Calculated properties

When Al substituting for Ge in Ge2SiN4 (I-42d) (25% Al) is calculated with LDA (remark: doubtful: the moment doesn't fit the electron count, so bands are partly filled on this k-mesh), the total magnetic moment per cell is 0.604 Bohr magnetons and the maximum local spin moment is 0.032 Bohr magnetons.